Calculated properties

| crystal | system | theory | remark | result |
|---|---|---|---|---|
| amorphous In-Zn oxide (In:Zn = 1:2) | O atom (neighbours Zn at 2.00 Å (which has 4 O), In at 2.13 Å (5 O), In at 2.19 Å (6 O), In at 2.20 Å (5 O)), defect-free, quenched sample 4 | r2SCAN | not checked against measurements; a learned potential made the glass | initial-state O 1s binding-energy shift (relative to its element's mean in the defect-free film) 0.24 eV |
| Ga-Zn-O in the amorphous phase (Ga:Zn at. ratio 5:1) | O atom (neighbours Ga at 1.82 Å (which has 4 O), Ga at 1.87 Å (4 O), Ga at 2.06 Å (5 O)), sample 3, generated by quenching, no defect introduced | r2SCAN | not checked against measurements; a learned potential made the glass | initial-state O 1s binding-energy shift (relative to its element's mean in the defect-free film) 0.33 eV |
| amorphous oxide with a metal composition of In:Ga:Zn = 1:3:6 | O atom (bonded to 1 In, 1 Ga and 1 Zn; 3.93 Å from the defect) at interstitial H (charge -1; as H on metal; nearest metals In at 1.8 Å, Zn at 1.9 Å, Zn at 2.5 Å, Zn at 3.0 Å and Zn at 3.0 Å) | r2SCAN | not checked against measurements; a learned potential made the glass; usually not the lowest form at this charge; without the cell's charged background, about 0.2 eV higher per unit of positive charge; with the core hole its sign may differ | initial-state O 1s binding-energy shift (relative to its element's mean in the defect-free film) -0.30 eV; initial-state O 1s binding-energy shift (relative to the same atom without the defect) -0.15 eV |
| amorphous oxide with a metal composition of In:Ga:Zn = 2:1:2 | O atom (bonded to 1 In, 1 Ga and 1 Zn; 3.30 Å from the defect) at interstitial H (charge -1; as a hydroxyl; nearest metals Zn at 2.3 Å, Zn at 2.4 Å, In at 2.4 Å, Zn at 2.5 Å and Ga at 3.3 Å) | r2SCAN | not checked against measurements; a learned potential made the glass; it may ionize in a larger cell; metals trap two of the electrons, and in HSE06 such forms are almost never as stable as charge +1; without the cell's charged background, about 0.2 eV higher per unit of positive charge; with the core hole its sign may differ | initial-state O 1s binding-energy shift (relative to its element's mean in the defect-free film) -0.21 eV; initial-state O 1s binding-energy shift (relative to the same atom without the defect) 0.00 eV |